Simulation summary

Compound  Symmetry  System  Theory  Energy relative to the unstrained cell [meV/atom]  Uniaxial stress, positive in tension [GPa]
BN  #216  uniaxial [110] strain of -3%, laterally clamped  r²SCAN  17.53  -32.07